Calculated properties

## Ni3Sn4 (space group C2/m)
RPBE results
remark: not checked against measurements
specific Sharvin conductance, (001) plane: 0.472 ×10¹⁵ S/m²
specific Sharvin conductance, (100) plane: 0.419 ×10¹⁵ S/m²
specific Sharvin conductance, (010) plane: 0.609 ×10¹⁵ S/m²
specific Sharvin conductance, (110) plane: 0.591 ×10¹⁵ S/m²
specific Sharvin conductance, (101) plane: 0.417 ×10¹⁵ S/m²
specific Sharvin conductance, (011) plane: 0.587 ×10¹⁵ S/m²

## orthorhombic CaNiIn4 (space group No. 63)
DFT (PBEsol) results
remark: not checked against measurements
specific Sharvin conductance, (111) plane: 0.534 ×10¹⁵ S/m²
ballistic conductance per area, mean over all planes: 0.482 ×10¹⁵ S/m²

## orthorhombic LiIr3 (space group No. 44)
RPBE results
remark: not checked against measurements
specific Sharvin conductance, (001) plane: 0.816 ×10¹⁵ S/m²
specific Sharvin conductance, (100) plane: 1.15 ×10¹⁵ S/m²
specific Sharvin conductance, (010) plane: 0.697 ×10¹⁵ S/m²
specific Sharvin conductance, (110) plane: 1.13 ×10¹⁵ S/m²
specific Sharvin conductance, (101) plane: 1.08 ×10¹⁵ S/m²
specific Sharvin conductance, (011) plane: 0.822 ×10¹⁵ S/m²

## orthorhombic MoCo2B4 (space group No. 71)
hybrid DFT (HSE06) results
remark: not checked against measurements; this method has a lower state, which isn't used
specific Sharvin conductance, (001) plane: 0.378 ×10¹⁵ S/m²
specific Sharvin conductance, (100) plane: 0.511 ×10¹⁵ S/m²
specific Sharvin conductance, (010) plane: 0.614 ×10¹⁵ S/m²
specific Sharvin conductance, (110) plane: 0.587 ×10¹⁵ S/m²
specific Sharvin conductance, (101) plane: 0.506 ×10¹⁵ S/m²
specific Sharvin conductance, (011) plane: 0.602 ×10¹⁵ S/m²